DFT results

Formula & Case & Theory & Remark & ¹¹⁵In quadrupolar coupling constant C_Q [MHz] \\
\hline
amorphous oxide with a metal composition of In:Ga:Zn = 4:2:3 & In atom (bonded to 6 O; 2.70 Å from the defect) at interstitial H (charge +1; as a hydroxyl; nearest metals Zn at 2.2 Å, Zn at 2.6 Å, In at 2.6 Å, In at 2.7 Å and In at 2.8 Å) & HSE06 on r²SCAN geometries & such values missed their lab check, which had only other elements; a learned potential made the glass & -144 \\